DFT results

- K2LaNb5O15 [P4/mbm], -2.4% biaxial strain in the (001) plane: HSE (remark: doubtful) hole mass (harmonic mean over directions) 2.171 m_e
- LiHfRhGe [No. 216]: GGA-PBEsol (remark: doubtful) hole mass (harmonic mean over directions) 0.874 m_e
- SrCaPd2O6 [Amm2], -2.4% uniaxial strain along [010]: GGA-PBEsol hole mass (harmonic mean over directions) 2.100 m_e, energy relative to the unstrained cell 5.849 meV/atom, uniaxial stress, positive in tension -6.625 GPa
- Ruddlesden-Popper barium orthostannate, under uniaxial strain of +2% in the [110] direction: SCAN (remark: doubtful) hole mass (harmonic mean over directions) 1.924 m_e